formula; space group; system; functional; result
SrCaYBiO6; P-1; -; r2SCAN meta-GGA; "r.m.s. amplitude of vibration of oxygen parallel to the a axis at 298 K 0.093 Å; rms displacement of O along the b axis at 298 K 0.094 Å; rms vibrational amplitude of oxygen in the c direction at 298 K 0.101 Å"
Ba2SrIn2O6; I4/mmm; 300 K; r2SCAN meta-GGA; "median mean free path of heat-carrying phonons 7.1 nm; κ-weighted median phonon speed 2.5 km/s; median lifetime of heat-carrying phonons 3.8 ps"
Ba3Sc2Bi4; C2/m; 300 K; r²SCAN+rVV10; "κL along a 0.81 W/(m·K); κL along b 1.6 W/(m·K); c-axis lattice thermal conductivity 0.74 W/(m·K)"
MnCu3; I4/mmm; -; DFT (PBEsol); "a-axis resistivity at 300 K 4.4 μΩ cm; c-axis resistivity at 300 K 3.4 μΩ cm"